According to LDA, body-centered cubic Nb has an elastic constant C33 of 276 GPa, an elastic constant C44 of 10.1 GPa and an elastic constant C66 of 10.1 GPa. Measurements on Nb (Im-3m) find a C44 of 28.7 GPa (bcc, single crystal, adiabatic).